1. formation of IrH<sub>2</sub>(CH<sub>2</sub>CHCH<sub>2</sub>)(CO)<sub>2</sub> from Ir(CH<sub>2</sub>CHCH<sub>2</sub>)(CO)<sub>2</sub> and H<sub>2</sub> by gas-phase oxidative addition: r2SCAN-D4 on a saddle from the learned potential OrbMol-v2 (remark: not checked against measurements; DFT didn't confirm this saddle) saddle-point electronic energy relative to the reactant asymptote on the singlet PES (step 2 of 2) 21.0 kJ/mol
2. gas-phase reaction Ru(dmbd)(CO)3 → Ru(dmbd)(CO)2 + CO, dmbd: 2,3-dimethylbutadiene: ωB97M(2)//PBE0-D3(BJ) (remark: the same calculation in ωB97M-V missed its lab check) reaction enthalpy at 298 K 178.1 kJ/mol